compound  space group  theory  magnetic moment per atom [μ_B/atom]
Nb3VO6(SO4)4  P1  r²SCAN+rVV10  0.0
BaZrN2  P4/nmm  HSE06  0.0